DFT results

r²SCAN run on Dy2OS2 in Pnma finished: Dy a-axis RMS displacement at 298 K = 0.082 angstrom, RMS atomic displacement (Dy, b axis, 298 K) = 0.074 angstrom, rms thermal displacement of Dy atoms parallel to c at 298 K = 0.076 angstrom, O a-axis RMS displacement at 298 K = 0.077 angstrom, RMS atomic displacement (O, b axis, 298 K) = 0.075 angstrom, rms thermal displacement of O atoms parallel to c at 298 K = 0.076 angstrom
r²SCAN and r²SCAN+rVV10 run on CuAsO4 in C2/m finished: maximum polar LO phonon wavenumber = 753 cm⁻¹